Compound & Space group & Case & Functional & Result \\
\hline
KBa4GaAs2Te3 & P21/c & (102) surface & r2SCAN+rVV10 & ionization energy 3.5 eV \\
radium hafnium nitride Ra$_{2}$Hf$_{6}$N$_{9}$ & P2$_{1}$/c & - & DFT (r2SCAN) & formation energy -1.7 eV atom⁻¹ \\